compound & space group & method & net spin moment [μ_B/atom] \\
\hline
NiAu$_{7}$ & Fm$\bar{3}$m & DFT (r2SCAN) & 0.00 \\